{"compound": "H-covered Ge(110)", "system": "reaction SiH3CH3(g) + H* → SiH2CH3* + H2(g) (exchange with a surface group; the two bonds swap partners) at a surface Ge atom, lateral cell area of 1.36 nm²", "method": "RPBE//r2SCAN+rVV10", "remark": "not checked against measurements", "activation energy from the adsorbed state [eV]": 2.37, "transition-state energy relative to the separated reactants [eV]": 2.48, "reverse activation energy from the adsorbed products [eV]": 2.37, "overall barrier height, largest energy difference between any state and a later, higher one, counting desorption [eV]": 2.48}
{"compound": "initially bare rutile SnO2(110), after replacing 7.0 O per nm² by S", "system": "reaction O(surface) + H2S(g) → S(surface) + H2O(g), 1.29 nm² cell", "method": "(RPA+rSE)@PBEsol//r2SCAN+rVV10", "remark": "not checked against measurements; sensitive to the slab's thickness", "average reaction energy from zero to this coverage [eV]": -0.21}
{"compound": "monoanion [WO2(C6H5O3)(OH)2]⁻ in water solution", "system": "distorted octahedral, singlet, ligand bound by 1 carbonyl O and 1 phenolic O; ligand, in any protonation state: maltolate", "method": "ωB97M-V/SMD//B3LYP-D4 with no outer waters", "HOMO level [eV]": -8.427, "LUMO eigenvalue (state may have diffuse character) [eV]": 0.481, "continuum-model energy of solvation [kJ/mol]": -330.1, "molecular dipole moment referenced to the center of mass [D]": 18.91}
{"compound": "a-Ga-Zn-O (cation ratio Ga:Zn = 1:2)", "system": "Ga atom (bonded to 5 O; 3.25 Å from the defect) at an O vacancy holding two H (charge 0; as two H on metals; the missing O was bonded to 4 Zn; nearest metals Zn at 1.6 Å, Zn at 1.8 Å, Zn at 2.3 Å, Zn at 2.6 Å and Zn at 3.4 Å)", "method": "DFT (r2SCAN)", "remark": "such values missed their lab check; a learned potential made the glass", "gallium-71 quadrupolar coupling C_Q [MHz]": 26.1, "electric-field-gradient (EFG) asymmetry η": 0.61}
{"compound": "elementary step (CH3)3CNH2* ⟶ CH3C(CH2)(CH3)NH2* + H* on a Ru(0001) surface precovered with trimethylenemethane, C(CH2)3, at 2.9 nm⁻²", "system": "1.02 nm² cell, tmm: trimethylenemethane", "method": "r2SCAN+rVV10//rev-vdW-DF2", "remark": "the same calculation in rev-vdW-DF2 missed its lab check on clean surfaces' barriers; it binds differently on the clean surface", "change in apparent activation energy relative to the clean surface, both measured from the gas phase [eV]": 1.32}
{"compound": "amorphous In-Zn oxide (In:Zn = 1:3)", "system": "O atom (bonded to 2 In and 1 Zn; 3.59 Å from the defect) at an O vacancy holding one H (charge -1; as H on metal; the missing O was bonded to 3 In and 1 Zn; nearest metals In at 1.6 Å, In at 2.0 Å, Zn at 2.3 Å, In at 2.7 Å and In at 3.6 Å)", "method": "HSE06 on r2SCAN geometries", "remark": "such values missed their lab check; a learned potential made the glass; it may ionize in a larger cell; metals trap two of the electrons, and in HSE06 such forms are almost never as stable as charge +1", "oxygen-17 quadrupolar coupling C_Q [MHz]": 5.13}
{"compound": "monoclinic ZrO2(-111) hydroxylated to 4.5 bridged OH groups/nm²", "system": "surface O atom (bonded to 3 Zr, and to B of the adsorbate; 0.8 Å below the adsorbate-free surface's top heavy atom) beside intact adsorbed BCl3, adsorption density 0.75 nm⁻²", "method": "r2SCAN ΔSCF on r2SCAN+rVV10 geometries", "remark": "its lab check passed, but had no case like this; a bond of the surface opens", "O 1s binding energy (referenced to the vacuum level of the adsorbate-free surface, calibrated to one measured line) [eV]": 536.31, "ΔEB(O 1s) relative to the substrate line [eV]": 1.65, "initial-state O 1s chemical shift referenced to the substrate signal [eV]": 1.03, "ΔBE_final(O 1s) vs. substrate peak [eV]": 0.62}
{"compound": "hafnon (hafnium silicate)", "system": "missing Hf atom paired with Ti substituting for Hf (VHf–TiHf), in the q = 0 charge state", "method": "DFT (r2SCAN)", "remark": "such values missed their lab check, which had only other elements; the frozen core may make Hf's shifts 10 to 20% too large", "initial-state Hf 4f core-level shift ΔEB with respect to the perfect crystal for the atom at 4.5 Å from the defect centre [eV]": -0.35}